| formula | symmetry | case | functional | cell volume per atom [Å³ per atom] |
|---|---|---|---|---|
| Mg3SeTe2 | P-3m1, trigonal | - | PET-OMAD-S (machine-learned potential) | 23.8 |
| Zr2PdMn3Al2 | P3m1, trigonal | spins ferromagnetic | GGA-PBEsol | 16.0 |
| C2H8ClNOSn | P-1, triclinic | - | HSE06+D3(BJ) | 11.6 |
| P2S2Se | R-3m, rhombohedral | - | DFT-LDA | 18.1 |
| ScWCr | Imma, orthorhombic | - | GGA-PBEsol | 16.2 |
| TiIrCuIn | F-43m, cubic | - | DFT-LDA | 14.8 |
| Ba6AlBiSb | P-6, hexagonal | - | r²SCAN | 43.8 |
| ZrNb2Pt | Ama2, orthorhombic | at 1.5 GPa | PET-MAD-S 1.6 (machine-learned potential) | 18.0 |